Simulation summary

crystal  space group  system  functional  remark  result
3C-carborundum  F-43m, cubic  substitutional P on the Si site neighboring substitutional O on the C site (PSi–OC), 3C polytype, charge +1, C3v symmetry, atom: the defect's O, with 3 Si as neighbours  PBEsol at r2SCAN's lattice  -  highest local vibrational mode (LVM) frequency with only this atom allowed to move 502 cm^-1
hydroxylated HfO₂(001) of the monoclinic phase, with 7.6 bridging OH groups per nm²  -  reaction O-H* + O-BCl2* → (O)2BCl* + HCl (later ligand exchange; following O-H* + BCl3 → O-BCl2* + HCl; the grafted B is bonded to two O of the surface), calculated in a cell of 1.06 square nanometers  rev-vdW-DF2//r2SCAN+rVV10  not checked against measurements; the initial surface has a lower form  ΔE_rxn (to separated products) 1.18 eV; E_rxn to the separated products, at the best site found 0.58 eV
bare NiSi (010) substrate (Pnma axes, b < a, c)  -  Cl atom (bonded to P) of intact adsorbed PCl3, adsorption density 0.89 nm⁻²  r2SCAN+rVV10  the thin slab distorts; the surface is metastable, as it has a lower form; at best metastable, as a reacted form is lower  interatomic distance between bonded Cl and P atoms 2.08 Å; z coordinate relative to the highest non-hydrogen atom of the slab without adsorbate 3.8 Å
non-crystalline HfAl₂O₅  -  reaction Al-O + H2 → Al-H + H-O of one molecule with one Al-O bond, single reaction site picked for a low TS: breaking bond 1.8 Å, first shell of attacked Al 4 O, first shell of leaving O 3 Al, angles to the bond at leaving atom 120° and 131°  r2SCAN+rVV10  this method missed its lab check on reaction energies; a learned potential made the glass; other bonds change too; the search is unsure in glasses with a metal; includes a lasting rearrangement of the glass  energy of reaction from the separated gas molecule and glass, negative when energetically favored 0.64 eV
substitutional point defect Co_B in an unsupported h-BN monolayer  -  -  r2SCAN+rVV10  -  most stable charge state for E_F at midgap 0.00 e
amorphous oxide with a metal composition of In:Ga:Zn = 2:3:1  -  In atom (bonded to 6 O; 3.78 Å from the defect) at an O vacancy holding one H (charge +1; as H on metal; the missing O was bonded to 2 In and 2 Ga; nearest metals In at 2.1 Å, Ga at 2.2 Å, Ga at 2.4 Å, In at 2.5 Å and Zn at 2.9 Å)  LAK on r2SCAN geometries  such values missed their lab check, which had only other elements; a learned potential made the glass  ¹¹⁵In quadrupolar coupling constant C_Q -131 MHz
zinc blende gallium(III) arsenide  F-43m, cubic  substitutional N on the As site neighboring a Ga antisite on the As site (NAs–GaAs), charge -1, Cs symmetry, local vibrational mode: the 3rd highest of 3  HSE06 at r2SCAN's lattice  the cell may be too small  vibrational wavenumber in the harmonic approximation using a cell with 64 sites and a single k point 439 cm^-1
deposition of TiAl(s) from 4 Ti(CH₃)Cl₃(g) and one Al(CH₃)₃(g) with release of 3 TiCl₄(g) and 7 CH₃(g)  -  -  ωB97M-V with measured sublimation enthalpies and rev-vdW-DF2's formation energy of the solid  this method missed its lab check  reaction enthalpy at 298 K 11.17 eV
otherwise uncovered (10-10) surface of GaN  -  reaction Cl* + H* → HCl(g) (recombinative desorption) at two top atoms that face each other across a trough (Ga-Cl and N-H), cell cross-section 1.32 nm² parallel to the surface  r2SCAN+rVV10  this method missed its lab check on barriers; no saddle was found  reaction barrier 2.87 eV
Si₃N₄/Si(111) interface  -  N vacancy (charge +1; 4.2 Å into the amorphous Si3N4 from the interface; nearest its centre are Si at 1.3 Å, Si at 1.7 Å and N at 2.4 Å) in a stack  PBEsol on HSE06 geometries  atoms' shifts narrowly missed their lab check; one small model of the interface; atoms move off their sites  defect-induced initial-state Si 2p core-level shift for one atom 1.3 Å from the defect center 0.40 eV; defect-induced initial-state Si 2p core-level shift for one atom 1.7 Å from the defect center 0.11 eV; defect-induced initial-state N 1s core-level shift for one atom 2.4 Å from the defect center 0.33 eV; defect-induced N 1s XPS binding energy shift in the initial-state approximation for the one atom of the lower-valued of 2 types located 2.6 Å from the center of the defect 0.49 eV; defect-induced initial-state N 1s binding-energy shift for one atom 2.6 Å from the defect center (higher-valued of 2 site types at that distance) 0.86 eV; defect-induced N 1s XPS binding energy shift in the initial-state approximation for the one atom of the lower-valued of 2 types located 2.7 Å from the center of the defect 0.23 eV
outward migration of O at the Si-terminated (011) surface of MnP-type RhSi  -  axis convention b < a < c, 5.1 O atoms per nm² (4 per cell), most weakly bound atom from the most stable site within the top 2.15 Å below the surface to the most stable surface site, other atoms of the layer left on the surface  RPBE on rescaled rev-vdW-DF2 geometries  not checked against measurements; the saddle leads to a state with a displaced host atom  overall energy barrier without zero-point correction 0.44 eV
tetragonal lead titanium oxide  -  substitutional Sc on the Pb site (ScPb)  DD-RSH-CAM  -  closest scandium–oxygen distance, charge state +1 2.07 Å; Sc displacement from the ideal lattice site, charge state +1 0.48 Å; closest scandium–oxygen distance, charge state 0 2.07 Å; Sc displacement from the ideal lattice site, charge state 0 0.49 Å